orthorhombic Ta₃MoO₈ in Immm, orthorhombic, at p = 20 GPa by AM05 => net magnetization 0.05 μB per atom